Computed values

SG4 run on Ca-Mg-Au compound CaMgAu₂ (space group P4/mmm), V(Mg)⁰, 32-atom supercell, referenced to the pure elements (remark: doubtful: it includes the strain energy of another functional's geometry) finished: defect formation energy = 1.89 eV
r²SCAN run on titanium tantalum niobium nitride TiTaNb₂N₄ (space group P4mm), V(Ti)⁰, 32-atom supercell, referenced to the pure elements finished: defect formation energy = 2.10 eV
BLYP run on AuGaTe2 (space group P1), neutral Au vacancy (site 1 of 2), 32-atom cell, from the pure elements (remark: doubtful: it includes the strain energy of another functional's geometry) finished: defect formation energy = 0.20 eV
LDA run on Al1 As2 In6 Sb5 (space group Cm), V(In)⁰ (site 3 of 6), 42-atom supercell, referenced to the pure elements (remark: doubtful: it includes the strain energy of another functional's geometry) finished: defect formation energy = 2.40 eV
PET-OMat-S (machine-learned potential) run on La-Pt-Sn compound LaPt₃Sn (space group P4mm), V(Pt)⁰ (10-fold site), 30-atom supercell, referenced to the pure elements finished: defect formation energy = 1.32 eV
r²SCAN+SOC run on Zn-Ga-Al compound ZnGa₈Al₂ (space group P4/mmm), V(Ga)⁰ (site 2 of 3), 33-atom supercell, referenced to the pure elements (remark: doubtful: it includes the strain energy of another functional's geometry) finished: defect formation energy = 0.05 eV
r²SCAN run on Ti-Mo-Al compound Ti₃Mo₃Al₂ (space group R32), Cᵢ⁰, 32-atom supercell, referenced to the pure elements finished: defect formation energy = 0.71 eV
r²SCAN+D3(BJ)-ATM run on Ga4AlP3As2 (space group Cm), neutral Al-on-As antisite (next to 2 Al and 2 Ga), 30-atom cell, from the pure elements finished: defect formation energy = 3.73 eV
MACE-MPA-0 (machine-learned potential) run on molybdenum chromium carbide MoCrC₂ (space group P3̄m1), C(Cr)⁰ (site 2 of 2), 32-atom supercell, referenced to the pure elements finished: defect formation energy = 4.88 eV
HSE06 run on yttrium nitride Y₃N₂ (space group R3̄m), Cᵢ⁰, 35-site supercell, μ_N at the N-rich limit (remark: doubtful: it includes the strain energy of another functional's geometry) finished: defect formation energy = -0.78 eV
r²SCAN+D3(BJ) run on niobium tungsten molybdenum sulfide NbW₂MoS₈ (space group Pmm2), Nbᵢ⁰, 24-atom supercell, referenced to the pure elements (remark: doubtful: the cells may differ in a second way, such as a distortion that only some of them made, so their differences needn't come from the stated change) finished: defect formation energy = -0.12 eV
r²SCAN+SOC run on Hf-Zr-Ir-Zn compound HfZrIr₄Zn₂ (space group P4/mmm), Hf(Zr)⁰, 32-atom supercell, referenced to the pure elements finished: defect formation energy = -0.30 eV